Simulation summary

formula	space group	case	method	remark	result	measured
Li₂ScIn₂	R-3m	-	r²SCAN	-	net magnetic moment 0.0 μB per atom	-
ScAl(BO3)2	R-3	(10-14) surface, against: CdTe	band alignment (HSE06, as a correction to r2SCAN+rVV10)	-	barrier for electrons from CdTe by HSE06 1.95 eV; barrier for holes from CdTe by HSE06 2.95 eV; limiting barrier from CdTe by HSE06 1.95 eV	-
Sr₃Ca₄Co₄Ge(PO₄)₈	P1	-	r2SCAN+U	-	shear modulus 36 GPa; Young's modulus 93 GPa	-
FeIr8	I4/mmm	-	r²SCAN	-	mean energy of a set of vacancies 1.72 eV	-
Y₇Cu₁₆CoO₃₂	C2	-	r2SCANh	-	formation energy -1.8 eV per atom	-
Sr₂Au₃Si	Cm	-	r²SCAN	-	mean energy of a set of vacancies 1.05 eV	-
Mg₁₅Hf₄₈FeN₁₆	Fmm2	-	PBEsol	the magnetic order is undecided	net magnetic moment 0.0 μB per atom	-
TiNb₄C₄	I4/m	(0 0 1) surface plane	r²SCAN	-	adsorption energy of F by r2SCAN -1.57 eV	-
NaB₆	Pm-3m	-	r²SCAN	-	shear modulus 88 GPa; Young's modulus 219 GPa	-
Cu₄BiP₁₀	R3m	(0001) surface plane	r²SCAN	-	surface energy 0.7 J/m²	-
Fe₃Sn₇	Im-3m	non-spin-polarized	r²SCAN	-	volume 19 Å³ per atom	-
RhCd₁₂As₂₃	P1	-	r2SCAN+rVV10	-	net magnetic moment 0.0 μB per atom	-
L21 Ni₂HfAl	-	neutral missing nickel atom (VNi), under nickel-rich conditions	r²SCAN	-	formation energy 0.9 eV	-
Th₂C	R-3m	-	r2SCAN+rVV10	-	volume 25 Å³ per atom	-
Pb8Zr5Ti3O24	I4mm	no spin	r2SCANh	-	formation energy -2.6 eV per atom	-
wurtzite-stannite Cu₂HgGeS₄	-	-	HSE06	-	computed least direct gap 1.24 eV; computed band gap with spin-orbit coupling 1.23 eV; density 5.43 g/cm³; energy above competing phases -20 meV/atom	band gap = 1.6 eV (high-temperature orthorhombic), density = 5.526 g/cm³ (wurtz-stannite, 300 K, X-ray)